compound, case, theory, d(F–H) of the breaking bond [Å], F-H Mayer bond order (breaking bond), r(Rh–F) for the bond being formed [Å], Mayer bond index for the forming Rh-F bond, r(Rh–H) for the bond being formed [Å], Mayer bond index for the forming Rh-H bond
gas-phase transition state leading from Rh(CH₂CHCH₂)(CO) and HF to the oxidative-addition product RhH(CH₂CHCH₂)F(CO), on the singlet potential energy surface, ωB97X-D3(BJ), 1.44, 0.28, 2.08, 0.40, 1.54, 0.70